Computed values

Within DFT (LDA), CsSbSr (space group P4/nmm, No. 129) (remark: doubtful: it includes the strain energy of another functional's geometry) is found to have an enthalpy of formation of -0.9 eV per atom.
Ca2MoO8Se (space group I-4, No. 82) (superlattice period 1 + 1) was studied in DFT-HSE06, where its electron band mass equals 4.63 m_0.
Within HSE06+D3, a two-dimensional structure of SeTe2 (2L, parallel, top-layer Te over bottom-layer Se) is found to have a theoretical VBM–CBM gap of 0.6 eV.
Within r2SCAN-L, ZrTiTe2 (space group P-6m2) (1 + 1 superlattice) is found to have a reflectance (589 nm) of 41.56 %, a real refractive index (589 nm) of 3.145, an Im(ñ) at 589 nm of 2.085, a real refractive index (193 nm) of 1.630 and an Im(ñ) at 193 nm of 2.217.
Pd3Ta (space group Pmmn, No. 59) was studied in MACE-MPA-0 (machine-learned potential), where its Debye characteristic temperature from elastic data equals 317.2 K.
CHfSiZr (space group Pm, No. 6) was studied in DFT-r2SCAN, where its electronic density of states near the Fermi level (within about 0.4 eV) equals 0.310 states/eV per atom.
NbS4Ta (space group P3m1, No. 156) (superlattice period 2 + 2) was studied in optB86b-vdW (remark: doubtful: it includes the strain energy of another functional's geometry), where its enthalpy of formation equals -1.2 eV per atom.
Within DFT-r2SCAN, CuPdSe2Te2 (space group P2/m, No. 10) (superlattice period 3 + 3) is found to have a mean atomic volume of 22 Å3/atom.
Within MS1, aluminum telluride (space group I41md, No. 109) is found to have an electron band mass of 0.41 m_0.
Within DFT-PBEsol, Hg2ZnCdS4 (space group Pm) (2 + 2 superlattice) is found to have an enthalpy of formation of -0.4 eV per atom.
Within PET-MAD-S 1.6 (machine-learned potential), AlGaN2 (space group P3m1, No. 156) (superlattice period 3 + 3) is found to have a Debye characteristic temperature from elastic data of 750.4 K.
AgCu2Ir2Nb2Ru (space group Pmmm, No. 47) (superlattice period 1 + 1) was studied in DFT-r2SCAN, where its enthalpy of formation equals -0.1 eV per atom.